crystal & symmetry & case & functional & remark & result \\
\hline
Ga$_{2}$In$_{4}$Sr$_{3}$ & C2/m, no. 12 & (010) face, 7.3 Å thick & r²SCAN & - & near-Fermi-level density of states (DOS, window half-width ≈ 0.2 eV) 0.659 states/eV per atom \\
GaMnMoC & P$\bar{3}$m1, no. 164 & - & GGA-PBEsol & - & near-Fermi-level density of states (DOS, window half-width ≈ 0.2 eV) 0.445 states/eV per atom; spin polarization near E$_{F}$ -32.99 %; Hill-averaged shear modulus G$_{H}$ 100.9 GPa; aggregate Young's modulus Y (VRH) 256.9 GPa; C$_{11}$ 300.4 GPa; C$_{12}$ 78.64 GPa \\
SnCuPd & I4/mmm, no. 139 & (001) face, 20.3 Å thick & optB86b-vdW & doubtful & near-Fermi-level density of states (DOS, window half-width ≈ 0.2 eV) 0.443 states/eV per atom \\
TiAu & - & (100) film, about 14 Å thick, with Ag for the outermost Au & r²SCAN & - & near-Fermi-level density of states (DOS, window half-width ≈ 0.2 eV) 0.759 states/eV per atom; spin polarization near E$_{F}$ 19.50 %; highest spin moment of any atom 1.103 μB \\
Cu$_{2}$Pd$_{6}$Ge & C2/m, no. 12 & - & HSE06 & - & near-Fermi-level density of states (DOS, window half-width ≈ 0.2 eV) 0.264 states/eV per atom \\
Pd$_{3}$RhSc$_{4}$ & P4/mmm, no. 123 & (110) face, 4.5 Å thick & GGA-PBEsol & - & near-Fermi-level density of states (DOS, window half-width ≈ 0.2 eV) 0.740 states/eV per atom \\
SnGaAg$_{2}$Ba & P4/nmm, no. 129 & (100) face, 11.8 Å thick & HSE06 & - & near-Fermi-level density of states (DOS, window half-width ≈ 0.2 eV) 0.458 states/eV per atom \\
IrBa$_{2}$O$_{4}$ & I4/mmm, no. 139 & (100) face, 6.0 Å thick & r²SCAN & - & near-Fermi-level density of states (DOS, window half-width ≈ 0.2 eV) 0.805 states/eV per atom \\
Al$_{3}$Pd$_{2}$RhHf$_{3}$ & - & slab cut parallel to the (10$\bar{1}$0) plane, slab thickness of about 12 Å, indexed in the ordered cell, Pd atoms nearest the surface replaced with Li & r²SCAN & - & near-Fermi-level density of states (DOS, window half-width ≈ 0.2 eV) 0.780 states/eV per atom \\
PdY$_{2}$Ca & P4/mmm, no. 123 & - & LDA & - & near-Fermi-level density of states (DOS, window half-width ≈ 0.2 eV) 1.205 states/eV per atom \\
NbPdZn2 & - & (110) film, about 8 Å thick (on the ordered crystal's own axes), with W for the outermost Nb & r²SCAN & - & near-Fermi-level density of states (DOS, window half-width ≈ 0.2 eV) 0.477 states/eV per atom \\
Ga$_{2}$ScLa & Fm$\bar{3}$m, no. 225 & (110) face, 10.0 Å thick & HSE06 & - & near-Fermi-level density of states (DOS, window half-width ≈ 0.2 eV) 0.547 states/eV per atom \\